Computed values

Task: estimate the r²SCAN result for In on Al's site near the interface of Al2O3 on As-terminated In0.5Ga0.5As(001) (interface 1 (upper In$_{0.5}$Ga$_{0.5}$As(001), As-terminated, against Al$_2$O$_3$) + 1.3 Å into a-Al$_2$O$_3$, site with 4 bonded O) (remark: one site in one model; shallow levels aren't counted).
Answer: thermodynamically stable charge state for all Fermi levels in the In$_{0.5}$Ga$_{0.5}$As gap 0.00 e